{"compound": "cubic NaRuP3 (sodium ruthenium phosphide)", "space_group": "P2_13", "method": "HSE", "calculated direct gap Eg^dir [eV]": 1.87}
{"compound": "cubic MnAc2SiO6", "space_group": "Fm-3m", "method": "r²SCAN", "calculated direct gap Eg^dir [eV]": 2.19}